DFT results

vacancy-compensated Ba-doped ZrO2 (monoclinic, P21/c) with 3.12% Ba on cation sites and 1.56% vacancies on O sites, epitaxially strained to the (111) plane of the polar phase at +3% biaxial strain, in its own lowest-energy orientation, single Zr31BaO63 SQS by LDA (remark: not checked against measurements) → energy referenced to the polar Pca21 film -42.5 meV per formula unit
amorphous Al2O3 with 7.2 OH per nm², reaction O-H* + GaCl3 → O-GaCl2* + HCl at a full inhibitor layer of (dimethylamino)trimethylsilane (bound by SiMe3(NMe2) + H* → SiC3H9* + C2H7N; 2.7 per nm²), 1.11 nm² cell, gas at 10 Pa by transition-state theory on rev-vdW-DF2//r2SCAN+rVV10 (remark: not checked against measurements; one patch of a glass that a learned potential made; the slab has a lower form; with estimated vibrations) → log10 of the site-normalized net reaction rate in s⁻¹ at 150 °C, with competing channels neglected -2.0, log10 of the site-normalized net reaction rate in s⁻¹ at 250 °C, with competing channels neglected -1.8, log10 of the site-normalized net reaction rate in s⁻¹ at 350 °C, with competing channels neglected -1.6
Mo (molybdenum), Ru_Mo by RPBE (remark: the same calculation in PBEsol missed its lab check) → isotropic elastic dipole (positive for lattice expansion) -2.7 eV
reactant-complex minimum on the gas-phase potential energy surface for SiCl3(CH2CH2CH3) + Si(NH2)3 → SiCl2(CH2CH2CH3) + SiCl(NH2)3, doublet; second reactant: a molecular model of a K centre, which is a threefold Si with an unpaired electron; surface modeled: silicon nitride by r2SCAN-D4//ωB97X-D3(BJ) (remark: not checked against measurements) → enthalpy change from the free reactants at 298 K -19.4 kJ/mol
OH adsorbed on bare GaN(10-10), coverage 1.01 per nm², intact by r2SCAN+rVV10 → E_def(surface) 0.85 eV, ΔE_def of the adsorbate 0.00 eV, ΔE_int of the deformed adsorbate and slab -3.76 eV, non-local dispersion part of the adsorption energy -0.08 eV, ΔZPVE upon adsorption 0.14 eV, highest normal-mode wavenumber of the adsorbate in the harmonic approximation 3768 cm^-1
cristobalite-like germanium(IV) selenide [I-42d, tetragonal], H_Se by HSE06 (remark: a charge may not be stable; this method missed its lab check on levels) → zero-phonon line for electron capture in charge state 0 1.47 eV, reorganization energy for electron capture by the q = 0 defect 0.58 eV, mean energy of the phonons coupled to electron capture by a center of charge 0 20 meV, lower bound on the Huang–Rhys factor S for electron capture in charge state 0 29.4, classical barrier for electron capture by multiphonon emission at a center of charge 0 0.34 eV, vertical emission energy for radiative electron capture by the 0 state 0.89 eV
Si2N2O [Cmc21], vacancy of N next to a vacancy of Si, in its lowest form at each charge by r2SCAN (remark: the supercell may bias an open shell's anisotropy; not checked against measurements) → strain derivative of the defect formation energy, dE_f/dε, for biaxial tension in the (001) plane, q = +1, EF at the VBM 13 meV/%, strain derivative of the defect formation energy under uniaxial tension along [100], charge state +1, Fermi level at the VBM 5 meV/%
Al3Ti (titanium trialuminide) [I4/mmm, tetragonal], Al-Ti divacancy, D0₂₂ phase by PBEsol + transition-state theory with r2SCAN vibrations (remark: the same calculation in r2SCAN missed its lab check on diffusion in compounds; a lower path may exist) → base-10 logarithm of the c-axis defect diffusivity in cm²/s at 300 °C -19.3
an adatom of Bi on free-standing monolayer 1T-SnSe2 by r2SCAN+rVV10 (remark: depends on the cell's size; not checked against measurements) → E_f(q = 0), referenced to bulk Bi 0.82 eV
Cl/Si(100), coverage 6.8 Cl nm⁻², adsorbed on the clean p(2×2) buckled-dimer reconstruction, cell area 1.18 nm² by HSE06//r2SCAN+rVV10 (remark: r2SCAN+rVV10 missed its lab check on level shifts) → slab VBM vs. vacuum -6.52 eV, E_CBM − E_vac of the slab -4.80 eV
second transition state in the aqueous cleavage of the Si-O bond of Si(OSiH3)2(OH)-OSiH3 (a cluster model of SiO2) by two HF, 3 further explicit waters, etchant at 1 mol/L, its parts already together, associative path; at this point: H transfer by ωB97M-V/SMD//B3LYP-D4 → Si-O Wiberg bond order (bond to the leaving group) 0.43, IAO atomic charge at the Si centre 1.91 e, partial charge on the leaving oxygen from intrinsic atomic orbital analysis -0.90 e
Ru(0001), with a full layer of H in fcc hollows, reaction MoCl5 → MoCl4* + Cl*, 1.01 nm² cell, gas at 10 Pa by transition-state theory on r2SCAN+rVV10 (remark: this method missed its lab check on sticking probabilities; another reaction may be faster; crowded by its periodic images; the adsorbed molecule is an ion; the product can fall back, so it assumes a further step that takes 1 s) → log10 of the site-normalized net reaction rate in s⁻¹ at 150 °C, with competing channels neglected -0.3, log10 of the site-normalized net reaction rate in s⁻¹ at 250 °C, with competing channels neglected -2.7, log10 of the site-normalized net reaction rate in s⁻¹ at 350 °C, with competing channels neglected -4.3, log10 of the site-normalized net reaction rate in s⁻¹ at 450 °C, with competing channels neglected -5.5
clean (001) surface of monoclinic HfO2, ordered monolayer of the thiol C12H23F3S (R-SH → RS* + H*, R = 12,12,12-trifluorododecyl, H* on a surface anion), grafting density 3.79 molecules/nm², 1 per simulation cell by rev-vdW-DF2 (remark: this kind of calculation missed its lab check; such changes were mostly too negative) → ΔΦ (vacuum level shift, no band bending) 1.36 eV
amorphous Ga-Zn oxide (Ga:Zn = 1:1), Ga atom (bonded to 4 O at 1.78 to 1.85 Å), defect-free, quenched sample 1 by HSE06 on r2SCAN geometries (remark: such values missed their lab check; a learned potential made the glass) → ⁷¹Ga quadrupolar coupling constant C_Q -16.4 MHz
YSi (yttrium monosilicide) [Cmcm, orthorhombic], V_Si by RPBE + transition-state theory with r2SCAN vibrations (remark: the same calculation in r2SCAN missed its lab check on diffusion in compounds; a lower path may exist) → log10 Dd ∥ a (defect diffusivity in cm²/s, T = 300 °C) -34.0
amorphous SiO2 between Ru(0001) electrodes with 1.1 more O per nm², O atom (bonded to 2 Si at 1.66 to 1.67 Å and 1 Ru at 2.44 Å; 2.5 Å into the amorphous SiO2 from the electrode's outer plane) in a stack by r2SCAN ΔSCF (remark: atoms' shifts narrowly missed their lab check; one small model of the interface; the oxide's binding energies are probably too high) → O 1s binding energy relative to the Fermi level, calibrated to one measured line 532.17 eV